DFT results

- Mo(110) surface reaction step MoF$_{5}$(s) + BH$_{2}$(s) → MoF$_{4}$(s) + BH$_{2}$F(s), with (s) denoting an adsorbed surface species: rev-vdW-DF2 (remark: the saddle is only one stage's, and another may be higher; DFT didn't follow the whole path) molybdenum-fluorine distance in the activated complex (bond being broken) 2.19 angstrom, fluorine-boron distance in the activated complex (bond being formed) 1.76 angstrom, magnitude of the TS imaginary frequency with the slab atoms held fixed 353 cm⁻¹, Bader charge on the adsorbate in the transition state (net) -1.87 e, ZPE correction to E$_{a}$,fwd 0.01 eV
- the reaction Mo(NH2)F3* + H* → Mo(NH2)F2* + HF* on Mo/N-terminated β-Mo2N(001): rev-vdW-DF2 molybdenum-fluorine distance in the activated complex (bond being broken) 3.11 angstrom, fluorine-hydrogen distance in the activated complex (bond being formed) 0.98 angstrom, magnitude of the TS imaginary frequency with the slab atoms held fixed 47 cm⁻¹, Bader charge on the adsorbate in the transition state (net) -1.03 e, ZPE correction to E$_{a}$,fwd 0.07 eV
- reaction MoF* → Mo* + F* on Si-terminated tetragonal MoSi2(112) precovered with 12.1 F per nm², supercell area of 1.24 nm²: rev-vdW-DF2 (remark: the barrier may be too high, as the path starts above the reactants' lowest state; the surface itself rearranges; the layer rearranges into a higher form than its reference, and a lower one may exist; may include a further rebuilding of the surface) molybdenum-fluorine distance in the activated complex (bond being broken) 3.99 angstrom, magnitude of the TS imaginary frequency with the slab atoms held fixed 73 cm⁻¹, Bader charge on the adsorbate in the transition state (net) -0.73 e, ZPE correction to E$_{a}$,fwd -0.01 eV
- Langmuir–Hinshelwood step MoF* + H* → Mo* + HF* on Si-terminated Mo$_{3}$Si(110): rev-vdW-DF2 (remark: the saddle is only one stage's, and another may be higher; DFT didn't follow the whole path) molybdenum-fluorine distance in the activated complex (bond being broken) 2.16 angstrom, fluorine-hydrogen distance in the activated complex (bond being formed) 1.21 angstrom, magnitude of the TS imaginary frequency with the slab atoms held fixed 1062 cm⁻¹, Bader charge on the adsorbate in the transition state (net) 0.07 e, ZPE correction to E$_{a}$,fwd -0.08 eV